Simulation summary

When Ag3Cu3SnSb (space group Pmm2, #25) (at 4 GPa) is calculated with PET-OMat-S (machine-learned potential), the mean atomic volume is 17 Å3/atom.
When IrCoNiAl3 (space group P3m1, #156) is calculated with MACE-MPA-0 (machine-learned potential), the mean atomic volume is 13 Å3/atom.
When ordered Ba0.5Ca0.5F2 (space group P4/mmm, #123) (+2% biaxial strain in the (001) plane) is calculated with r²SCAN (remark: doubtful), the harmonic average of the effective mass of holes over crystal directions is 2.587 m0.
We ran r²SCAN on bixbyite La2O3 (+1.6% biaxial strain in the (111) plane) and found that its softest optical mode frequency at q = 0 (negative if unstable) is 76.55 1/cm, its ⟨ε_∞⟩ is 3.976, its long-wavelength refractive index n_∞ averaged over polarisation directions is 1.994 and its birefringence (n_e − n_o) is 0.010. Measurements on unstrained La2O3 (P-3m1) find an electronic permittivity of 4 (from refractive index squared). Measurements on unstrained La2O3 (phase not stated) find a refractive index of 1.88 (at 525 nm, approximate, for 500-550 nm).
We ran PBE+U on Mg4V2O7 (space group Cmce, #64) and found that its formation energy is -2.6 eV/atom.
When wurtzite SiGe (space group P63mc) (at 4 GPa) is calculated with GFN1-xTB (tight binding), the calculated minimum direct band gap is 1.198 eV.
We ran PBEsol+U on SrV2P4O14 (space group P-1, #2) (+1.5% uniaxial strain along [010]) and found that its maximum atom-resolved spin moment is 1.510 Bohr magnetons.
When Mg2SSe (space group P-4m2) is calculated with GGA-PBE, the formation energy is -1.3 eV/atom.